DFT results

## gaseous WOCl4(NCMe), name: (acetonitrile)tetrachlorooxotungsten
B2GP-PLYP-D3(BJ)//ωB97X-D3(BJ) results
remark: not checked against measurements
ionization energy without geometry relaxation: 10.32 eV
AIE: 9.48 eV
vertical electron affinity EA_v: 2.62 eV
adiabatic electron affinity for forming the anion as weakly bound fragments: 3.18 eV
negative-ion vertical detachment energy (ion made up of loosely held fragments): 4.06 eV

## gaseous RuMe4, name: tetramethylruthenium
B2GP-PLYP-D3(BJ)//ωB97X-D3(BJ) results
remark: not checked against measurements
ionization energy without geometry relaxation: 7.46 eV
AIE: 7.37 eV
EA (adiabatic): 0.15 eV
vertical photodetachment energy of the anion: 1.28 eV

## gaseous GaH(PH3), name: hydrido(phosphine)gallium
B2GP-PLYP-D3(BJ)//ωB97X-D3(BJ) results
remark: not checked against measurements
ionization energy without geometry relaxation: 7.69 eV
AIE: 7.21 eV
vertical electron affinity EA_v: 0.01 eV
EA (adiabatic): 0.11 eV
vertical photodetachment energy of the anion: 0.22 eV

## gaseous Sn(tBu), name: (tert-butyl)tin
r2SCAN-D4//ωB97X-D3(BJ) results
remark: not checked against measurements
ionization energy without geometry relaxation: 6.69 eV
AIE: 6.55 eV
vertical electron affinity EA_v: 1.10 eV
EA (adiabatic): 1.23 eV
vertical photodetachment energy of the anion: 1.23 eV

## gaseous TaH2F3, name: trifluorodihydridotantalum
ωB97M-V//ωB97X-D3(BJ) results
remark: not checked against measurements
ionization energy without geometry relaxation: 12.00 eV
adiabatic ionisation energy to the rearranged cation: 9.00 eV
vertical electron affinity EA_v: 0.54 eV
EA (adiabatic): 1.37 eV
vertical photodetachment energy of the anion: 2.36 eV

## gaseous SiMe3(tBu), name: (tert-butyl)trimethylsilane
B2GP-PLYP-D3(BJ)//ωB97X-D3(BJ) results
remark: not checked against measurements
ionization energy without geometry relaxation: 9.25 eV
AIE: 8.24 eV

## gaseous Ru(OMe)2, name: dimethoxoruthenium
r2SCAN-D4//ωB97X-D3(BJ) results
remark: not checked against measurements
ionization energy without geometry relaxation: 7.83 eV
vertical electron affinity EA_v: 1.22 eV
EA (adiabatic): 1.35 eV
vertical photodetachment energy of the anion: 1.49 eV

## gaseous MnH2, name: manganese dihydride
ωB97M-V//ωB97X-D3(BJ) results
remark: not checked against measurements
ionization energy without geometry relaxation: 9.83 eV
vertical electron affinity EA_v: 0.53 eV
EA (adiabatic): 0.54 eV
vertical photodetachment energy of the anion: 0.53 eV

## gaseous SnMe(OH), name: hydroxo(methyl)tin
r2SCAN-D4//ωB97X-D3(BJ) results
remark: not checked against measurements
ionization energy without geometry relaxation: 8.31 eV
AIE: 8.07 eV
vertical electron affinity EA_v: 0.57 eV
EA (adiabatic): 0.71 eV
vertical photodetachment energy of the anion: 0.77 eV

## gaseous BMeBr2, name: dibromo(methyl)borane
CCSD(T)//ωB97X-D3(BJ) results
ionization energy without geometry relaxation: 10.56 eV
AIE: 10.19 eV

## gaseous BH(OiPr), name: hydrido(isopropoxo)boron
PBE0-D3(BJ)//ωB97X-D3(BJ) results
remark: not checked against measurements
ionization energy without geometry relaxation: 7.81 eV
AIE: 6.11 eV
EA (adiabatic): -0.02 eV
vertical photodetachment energy of the anion: 0.27 eV

## gaseous Ti(SH), name: (sulfanyl)titanium
r2SCAN-D4//ωB97X-D3(BJ) results
remark: not checked against measurements; not a one-electron transition, so may not be a spectrum's first strong band
ionization energy without geometry relaxation: 6.85 eV